Simulation summary

| formula | space group | theory | remark | formation energy referenced to the I4/mcm phases of SrZrO₃ and CaZrO₃ [meV/atom] |
|---|---|---|---|---|
| ordered Sr₀.₂₅Ca₀.₇₅ZrO₃ | #111 | rigid-ion Morse (force field) | doubtful: the cell and its end members may not have kept one structure | 3.426 |